Computed values

PtAg3 in Pm-3m, No. 221, r2SCAN structure
functional: r2SCAN
G/A (ballistic) across (001): 0.700 ×10¹⁵ S/m²
G/A (ballistic) across (110): 0.737 ×10¹⁵ S/m²
G/A (ballistic) across (111): 0.720 ×10¹⁵ S/m²

Rh3In2S2 shandite, r2SCAN structure
functional: HSE06
G/A (ballistic) across (0001): 0.335 ×10¹⁵ S/m²
G/A (ballistic) across (10-10): 0.355 ×10¹⁵ S/m²
G/A (ballistic) across (11-20): 0.356 ×10¹⁵ S/m²
G/A (ballistic) across (10-11): 0.366 ×10¹⁵ S/m²

CaPtIn in Pnma, No. 62, r2SCAN structure, axes b < a < c
functional: r2SCAN
G/A (ballistic) across (111): 0.508 ×10¹⁵ S/m²

Ni3Sn in Pmmn, No. 59, with the a axis shorter than b
functional: TASK
remark: not checked against measurements
G/A (ballistic) across (001): 0.760 ×10¹⁵ S/m²
G/A (ballistic) across (100): 0.776 ×10¹⁵ S/m²
G/A (ballistic) across (010): 0.675 ×10¹⁵ S/m²
G/A (ballistic) across (110): 0.764 ×10¹⁵ S/m²
G/A (ballistic) across (101): 0.816 ×10¹⁵ S/m²
G/A (ballistic) across (011): 0.703 ×10¹⁵ S/m²

BaCu2As2 in I4/mmm, r2SCAN structure
functional: r2SCAN+SOC
G/A (ballistic) across (001): 0.355 ×10¹⁵ S/m²
G/A (ballistic) across (100): 0.545 ×10¹⁵ S/m²
G/A (ballistic) across (110): 0.530 ×10¹⁵ S/m²
G/A (ballistic) across (101): 0.528 ×10¹⁵ S/m²
G/A (ballistic) across (111): 0.527 ×10¹⁵ S/m²

L21 Pd2HfAl, r2SCAN structure
functional: r2SCAN
remark: the lattice has imaginary phonons at 295 K in one or more functionals
G/A (ballistic) across (001): 0.595 ×10¹⁵ S/m²
G/A (ballistic) across (110): 0.674 ×10¹⁵ S/m²
G/A (ballistic) across (111): 0.726 ×10¹⁵ S/m²

TaRhTe4 in Pmn21, No. 31, r2SCAN structure, axes a < b < c
functional: r2SCAN+SOC
remark: without dispersion, so weakly bound layers or chains may lie too far apart; its Fermi surface is small, so slight doping could change this greatly
G/A (ballistic) across (001): 0.0165 ×10¹⁵ S/m²
G/A (ballistic) across (100): 0.0437 ×10¹⁵ S/m²
G/A (ballistic) across (010): 0.0121 ×10¹⁵ S/m²
G/A (ballistic) across (110): 0.0421 ×10¹⁵ S/m²
G/A (ballistic) across (101): 0.0426 ×10¹⁵ S/m²
G/A (ballistic) across (011): 0.0148 ×10¹⁵ S/m²

YNi4Si in Cmmm, No. 65, with the a axis shorter than b
functional: PBEsol
remark: not checked against measurements
G/A (ballistic) across (001): 0.707 ×10¹⁵ S/m²
G/A (ballistic) across (100): 0.604 ×10¹⁵ S/m²
G/A (ballistic) across (010): 0.751 ×10¹⁵ S/m²
G/A (ballistic) across (110): 0.636 ×10¹⁵ S/m²
G/A (ballistic) across (101): 0.666 ×10¹⁵ S/m²
G/A (ballistic) across (011): 0.741 ×10¹⁵ S/m²

LuNiSn in Pnma, No. 62, r2SCAN structure, axes b < a < c
functional: HSE06
G/A (ballistic) across (001): 0.347 ×10¹⁵ S/m²
G/A (ballistic) across (100): 0.422 ×10¹⁵ S/m²
G/A (ballistic) across (010): 0.531 ×10¹⁵ S/m²
G/A (ballistic) across (110): 0.496 ×10¹⁵ S/m²
G/A (ballistic) across (101): 0.398 ×10¹⁵ S/m²
G/A (ballistic) across (011): 0.499 ×10¹⁵ S/m²

LaPdO3 in Pnma, r2SCAN structure, axes c < a < b
functional: r2SCAN
G/A (ballistic) across (001): 0.484 ×10¹⁵ S/m²
G/A (ballistic) across (100): 0.515 ×10¹⁵ S/m²
G/A (ballistic) across (010): 0.223 ×10¹⁵ S/m²
G/A (ballistic) across (110): 0.427 ×10¹⁵ S/m²
G/A (ballistic) across (101): 0.424 ×10¹⁵ S/m²
G/A (ballistic) across (011): 0.408 ×10¹⁵ S/m²

WC-type ZrTe, r2SCAN structure
functional: r2SCAN
remark: its Fermi surface is small, so slight doping could change this greatly
G/A (ballistic) across (0001): 0.0499 ×10¹⁵ S/m²
G/A (ballistic) across (10-10): 0.0424 ×10¹⁵ S/m²
G/A (ballistic) across (11-20): 0.0428 ×10¹⁵ S/m²
G/A (ballistic) across (10-11): 0.0505 ×10¹⁵ S/m²

RhSe2 in Pnma, r2SCAN structure, axes b < c < a
functional: r2SCAN+SOC
remark: it has a gap, or nearly one, in some functional, so may be no metal
G/A (ballistic) across (001): 0.0543 ×10¹⁵ S/m²
G/A (ballistic) across (100): 0.0586 ×10¹⁵ S/m²
G/A (ballistic) across (010): 0.0473 ×10¹⁵ S/m²
G/A (ballistic) across (110): 0.0476 ×10¹⁵ S/m²
G/A (ballistic) across (101): 0.0549 ×10¹⁵ S/m²
G/A (ballistic) across (011): 0.0477 ×10¹⁵ S/m²

Pd3S in Cmcm, No. 63, r2SCAN structure, axes b < c < a
functional: PBEsol
G/A (ballistic) across (001): 0.239 ×10¹⁵ S/m²
G/A (ballistic) across (100): 0.326 ×10¹⁵ S/m²
G/A (ballistic) across (010): 0.216 ×10¹⁵ S/m²
G/A (ballistic) across (110): 0.281 ×10¹⁵ S/m²
G/A (ballistic) across (101): 0.278 ×10¹⁵ S/m²
G/A (ballistic) across (011): 0.222 ×10¹⁵ S/m²

full-Heusler Ni2ZrSn, r2SCAN structure
functional: LAK
G/A (ballistic) across (001): 0.508 ×10¹⁵ S/m²
G/A (ballistic) across (110): 0.523 ×10¹⁵ S/m²
G/A (ballistic) across (111): 0.545 ×10¹⁵ S/m²

MnP-type PdSi, r2SCAN structure, axes b < a < c
functional: r2SCAN
G/A (ballistic) across (111): 0.550 ×10¹⁵ S/m²

Ta6Ga5 in P63/mmc, r2SCAN structure
functional: r2SCAN
G/A (ballistic) across (0001): 0.386 ×10¹⁵ S/m²
G/A (ballistic) across (10-10): 0.323 ×10¹⁵ S/m²
G/A (ballistic) across (11-20): 0.323 ×10¹⁵ S/m²
G/A (ballistic) across (10-11): 0.378 ×10¹⁵ S/m²